DFT results

zinc niobium sulfide (ZnNb₄S₈) (P6₃mc) by r²SCAN => volume 20.2 Å³ per atom
magnesium platinum telluride (MgPtTe) (F-43m) by r²SCAN+rVV10 => shear modulus 29 GPa, Young's modulus 79 GPa
titanium ruthenium silicide (TiRu₈Si₇) (Pm-3m) by revTPSS => density 8.73 g/cm³, states at Fermi level 0.17 per eV per atom
BaPbTeIF (P4/nmm), hydrogen interstitial by r²SCAN, against HSE06's band edges => defect's donor level, below the conduction-band bottom 0.87 eV, defect's acceptor level, above the valence-band top 0.80 eV, defect's deepest level, from the nearer band edge 0.80 eV, formation energy of interstitial H⁺ at the valence-band top 1.19 eV
CsSc₁₇Hf₅Se₂₄S₁₂ (P2/m) by r²SCAN+rVV10 => mean surface energy of the equilibrium shape 0.25 J/m², share of the equilibrium shape on its main form of face 74 %, flatness of the equilibrium shape 5.31, elongation of the equilibrium shape 1.12, sphericity of the equilibrium shape 0.57, formation energy of a 5 nm particle -1.833 eV per atom
silver magnesium hafnium oxide (Ag₂MgHfO₄) (C2/c) by r²SCAN => formation energy -2.23 eV per atom
lanthanum yttrium aluminum oxide (LaY₂Al₅O₁₂) (I4₁/acd) by r²SCAN => formation energy -3.53 eV per atom
Ta2Nb2InC2 (P-3m1), no spin by r²SCAN => calculated band gap 0.00 eV
Cs-Cu-Sn compound CsCu₇Sn₈ (P-3m1) by r²SCAN+rVV10 => formation energy -0.02 eV per atom
TbRhAl2 (Cmcm) by r²SCAN => mean energy of a set of vacancies 1.83 eV
SnNb2O6 (C2/c) by r²SCAN => formation energy -2.59 eV per atom
Zn₃Ga₈O₃N₈HF (Cmc2₁) by HSE06+D3 => calculated least direct gap 2.48 eV, calculated band gap with spin-orbit coupling 2.48 eV, density 5.76 g/cm³, energy above competing phases 22 meV/atom
BaAc₉ON₈H (P4/mmm) by r²SCAN+rVV10 => magnetic moment 0.00 μB per atom
Cs₆Tl₂YTe₄F₂₃ (P-1) by r²SCAN+rVV10 => formation energy -2.64 eV per atom
lanthanum bismuth selenide (LaBiSe₃) (P2₁/m) by r²SCAN+D4 => density 7.24 g/cm³, energy above competing phases 114 meV/atom, states at Fermi level 0.26 per eV per atom
bismuth diselenide (C2/m) by optB86b-vdW => formation energy -0.30 eV per atom